Calculated properties

When monoclinic C₂H₉N₁₁O₈ [No. 15] is calculated with r²SCAN+rVV10, the computed bandgap is 3.2 eV.

When orthorhombic La1 Ru1 Si2 [No. 63] is calculated with r²SCAN, the bulk modulus is 116 GPa.

We ran HSE06+D3(BJ) on trigonal Hf2 Nb1 S10 Zr2 [No. 156] (+0.5% isotropic strain within the (0001) plane) and found that its DOS near E_F (about ±0.4 eV) is 0.129 states/eV per atom.

When cubic Br6 In1 Sc1 [No. 225] is calculated with r²SCAN (remark: doubtful), the electron band mass is 0.44 m₀.